DFT results

We ran vdW-DF2 on SiH2Cl2 on a distorted clean cubic TaN(100) surface (molecularly adsorbed at 0.65 per nm²) (remark: the thin slab distorts; the surface is metastable, as it has a lower form; at best metastable, as a reacted form is lower in r2SCAN+rVV10) and found that its length of the shortest adsorbate-to-surface Cl-Ta bond is 2.58 Å.

When AlMe2Cl adsorbed on the bare TaC(100) surface (molecularly adsorbed at 0.78 per nm²) is calculated with rev-vdW-DF2, the length of the shortest adsorbate-to-surface Cl-Ta bond is 2.66 Å.

When TiCl4 on amorphous Ta2O5 with 4.7 OH/nm² (molecularly adsorbed at 0.79 per nm²) is calculated with r²SCAN+rVV10 (remark: distant slab atoms move, so it may depend on the cell's size; one small patch, and a learned potential made the glass; the surface is metastable, as it has a lower form), the length of the shortest adsorbate-to-surface Cl-Ta bond is 2.60 Å, the length of the shortest adsorbate-to-surface Ti-O bond is 2.02 Å, the shortest hydrogen bond donated by surface O-H groups, H···Cl distance is 2.27 Å and the largest adsorption-induced change in Ti-Cl bond length is 0.336 Å.

We ran rev-vdW-DF2 on adsorbed BCl3 on bare Ta(110) (molecularly adsorbed at 0.81 per nm²) (remark: at best metastable, as a reacted form is lower in r2SCAN+rVV10) and found that its length of the shortest adsorbate-to-surface Cl-Ta bond is 2.55 Å.